* monoclinic ZrO₂, Al-for-Zr substitution paired with a Ta-for-Zr substitution (Al_Zr–Ta_Zr), charge -1, spin 1/2, about C1 symmetry, nucleus: Zr with 7 O at 2.04 to 2.28 Å, 3.4 Å from the atom with the most spin: PBEsol on HSE06 geometries (remark: hardly checked against measurements for such a metal; the isotropic part lacks core polarization) b(⁹¹Zr) (axial hf coupling, A∥ = a + 2b) 0.67 MHz